First-principles data

KRuF$_2$Cl$_2$ in P4/mmm, tetragonal / r2SCAN / formation energy -1.69 eV per atom
Hf$_2$NbSe$_3$Te$_3$ in P3m1, trigonal, under biaxial strain of -1% in the (0001) plane / rev-vdW-DF2 / density of states within about 0.2 eV of the Fermi level 0.463 states/eV per atom / energy relative to the unstrained cell 2.084 meV/atom / mean in-plane stress, positive in tension -1.172 GPa
BaSrRhH$_5$ in Imm2, orthorhombic / PBEsol+DMFT / largest lasting moment of a d shell in the paramagnet 0.000 μB / largest instantaneous moment of a d shell 1.018 μB
SnGe$_3$Si$_{10}$ in R3m, rhombohedral, under biaxial strain of -2% in the (0001) plane / PET-OMat-S (machine-learned potential) / energy relative to the unstrained cell 9.623 meV/atom / mean in-plane stress, positive in tension -3.583 GPa
LaAu$_2$ZnSb in P4/nmm, tetragonal / PBEsol / volume 22.0 Å³ per atom
Hf$_3$Si$_3$N$_8$ in C2, monoclinic / TASK / hole mass (harmonic mean over directions) 2.894 m_e
TaSi3C4 in Amm2 / GFN1-xTB (tight binding) / lowest optical phonon at the zone centre (negative if imaginary) 116.3 cm⁻¹
lead oxalate (PbC$_2$O$_4$) in C2/c, monoclinic / B1WC / theoretical smallest direct gap 4.215 eV